crystal  space group  method  remark  enthalpy of mixing ΔH_mix from the P4/mmm end members Sm2ZnAl and Sm2CuAl [meV atom⁻¹]
Sm6ZnCu2Al3  Cmmm  HSE06  doubtful: it includes the strain energy of another functional's geometry  -6.571
Sm6Zn2CuAl3  Cmmm  HSE06  doubtful: it includes the strain energy of another functional's geometry  9.323